DFT results

Calculations on LiBaAs (P-6m2) with r2SCAN+rVV10 yield an electron DOS mass m$_{de}$ of 0.29 m₀, an effective conduction band density of states (300 K) of 4e+18 cm⁻³, an energy of the next conduction band above the lowest one of 1.62 eV, a hole effective mass m$_h$* of 0.28 m₀, a hole DOS effective mass of 0.57 m₀ and a valence band effective density of states N$_v$ at room temperature of 1.1e+19 cm⁻³. Calculations on monoclinic Li$_2$V(CO$_3$)(PO$_4$) (P2$_1$) with r2SCAN+U yield an electron DOS mass m$_{de}$ of 17 m₀, an effective conduction band density of states (300 K) of 1.8e+21 cm⁻³, an energy separation to the next conduction band of the same spin of 0.00 eV, an absolute energy difference between the majority- and minority-spin conduction band edges of 1.22 eV, a hole effective mass m$_h$* of 10 m₀ and a hole DOS effective mass of 7.9 m₀. With r2SCAN+U+rVV10, we obtain for trigonal TlMnSnBr$_6$ (P312) an electron DOS mass m$_{de}$ of 8.0 m₀, an effective conduction band density of states (300 K) of 5.7e+20 cm⁻³, an energy separation to the next conduction band of the same spin of 2.78 eV, a hole effective mass m$_h$* of 9.9 m₀, a hole DOS effective mass of 10 m₀ and a valence band effective density of states N$_v$ at room temperature of 8.2e+20 cm⁻³. With DFT (r2SCAN), we obtain for hexagonal VSe (P6$_3$/mmc) an electron DOS mass m$_{de}$ of 5.5 m₀, an effective conduction band density of states (300 K) of 3.3e+20 cm⁻³, an energy separation to the next conduction band of the same spin of 0.00 eV, a hole effective mass m$_h$* of 2.7 m₀, a hole DOS effective mass of 5.2 m₀ and a valence band effective density of states N$_v$ at room temperature of 2.9e+20 cm⁻³. Calculations on tetragonal FeAl$_2$Se$_4$ (I$\bar{4}$) with DFT (r2SCAN) yield an electron DOS mass m$_{de}$ of 4.8 m₀, an effective conduction band density of states (300 K) of 2.6e+20 cm⁻³, an energy separation to the next conduction band of the same spin of 0.25 eV, a hole effective mass m$_h$* of 7.5 m₀, a hole DOS effective mass of 9.6 m₀ and a valence band effective density of states N$_v$ at room temperature of 7.5e+20 cm⁻³. With DFT (r2SCAN), we obtain for SrCuN (C2/c) an electron DOS mass m$_{de}$ of 0.27 m₀, an effective conduction band density of states (300 K) of 3.6e+18 cm⁻³, an energy of the next conduction band above the lowest one of 0.31 eV, a hole effective mass m$_h$* of 2.3 m₀, a hole DOS effective mass of 3.2 m₀ and a valence band effective density of states N$_v$ at room temperature of 1.4e+20 cm⁻³. With r2SCAN+rVV10, we obtain for orthorhombic K$_2$CuVS$_4$ (Fddd) an electron DOS mass m$_{de}$ of 4.5 m₀, an effective conduction band density of states (300 K) of 2.4e+20 cm⁻³, an energy of the next conduction band above the lowest one of 0.00 eV, a hole effective mass m$_h$* of 1.9 m₀, a hole DOS effective mass of 4.3 m₀ and a valence band effective density of states N$_v$ at room temperature of 2.2e+20 cm⁻³. With DFT (r2SCAN), we obtain for PtIn6Ge2O9 (Fm-3m) an electron DOS mass m$_{de}$ of 0.28 m₀, an effective conduction band density of states (300 K) of 3.7e+18 cm⁻³, an energy of the next conduction band above the lowest one of 1.46 eV, a hole effective mass m$_h$* of 2.7 m₀, a hole DOS effective mass of 15 m₀ and a valence band effective density of states N$_v$ at room temperature of 1.5e+21 cm⁻³. Calculations on monoclinic NaAsTe$_2$ (C2) with r2SCAN+rVV10 yield an electron DOS mass m$_{de}$ of 0.63 m₀, an effective conduction band density of states (300 K) of 1.3e+19 cm⁻³, an energy of the next conduction band above the lowest one of 0.55 eV, a hole effective mass m$_h$* of 0.54 m₀, a hole DOS effective mass of 1.4 m₀ and a valence band effective density of states N$_v$ at room temperature of 4.1e+19 cm⁻³. Calculations on tetragonal MnAlSi (I4mm) with DFT (r2SCAN) yield an electron DOS mass m$_{de}$ of 4.5 m₀, an effective conduction band density of states (300 K) of 2.4e+20 cm⁻³, an energy of the next conduction band above the lowest one of 0.85 eV, a hole effective mass m$_h$* of 1.3 m₀, a hole DOS effective mass of 3.2 m₀ and a valence band effective density of states N$_v$ at room temperature of 1.5e+20 cm⁻³. Calculations on orthorhombic LiGaSiO$_4$ (Pna2$_1$) with DFT (r2SCAN) yield an electron DOS mass m$_{de}$ of 0.48 m₀, an effective conduction band density of states (300 K) of 8.5e+18 cm⁻³, an energy of the next conduction band above the lowest one of 1.49 eV, a hole effective mass m$_h$* of 15 m₀, a hole DOS effective mass of 21 m₀ and a valence band effective density of states N$_v$ at room temperature of 2.5e+21 cm⁻³. Calculations on orthorhombic Co$_6$OF$_{11}$ (Amm2) with r2SCAN+U yield an electron DOS mass m$_{de}$ of 10 m₀, an effective conduction band density of states (300 K) of 8.4e+20 cm⁻³, an energy separation to the next conduction band of the same spin of 0.35 eV, an absolute energy difference between the majority- and minority-spin conduction band edges of 2.30 eV, a hole effective mass m$_h$* of 8.7 m₀ and a hole DOS effective mass of 5.8 m₀.